Calculated properties

AgC2N3 (space group No. 62), (001) plane strained biaxially by -1.5% by r²SCAN => longest distance from Ag to its first shell of neighbours 2.073 Å, strain normal to the (001) plane 2.185 %
Ag2RaSiS4 (space group No. 23) by HSE06 => longest distance from Ag to its first shell of neighbours 2.484 Å
ordered AgZnAl0.5Ga0.5Se3 (space group No. 1), -3% [010] uniaxial strain by HSE06 => longest distance from Ag to its first shell of neighbours 2.655 Å, mean transverse strain 1.009 %
Ag3CuLaSi2 (space group No. 38), (001) plane strained biaxially by -1.5% by r²SCAN => longest distance from Ag to its first shell of neighbours 2.966 Å, strain normal to the (001) plane 1.813 %